According to GGA-PBEsol, the N interstitial in W5Si3 (pentatungsten trisilicide) (I4/mcm, no. 140) (remark: not checked against measurements) has a defect formation energy relative to the lowest-energy N site at the W-rich limit where a native defect becomes spontaneous of 0.61 eV, a defect formation energy relative to the lowest-energy N site at the Si-rich limit where a native defect becomes spontaneous of 0.74 eV and a formation energy above that of the most favorable N site, for chemical potentials at the middle of their allowed range of 0.35 eV.
At the RPBE level, the N interstitial in AlRe2 (I4/mmm, no. 139) (remark: not checked against measurements) shows a defect formation energy relative to the lowest-energy N site at the Re-rich limit where a native defect becomes spontaneous of 0.00 eV, a defect formation energy relative to the lowest-energy N site at the Al-rich limit where a native defect becomes spontaneous of 0.00 eV and a formation energy above that of the most favorable N site, for chemical potentials at the middle of their allowed range of 0.00 eV.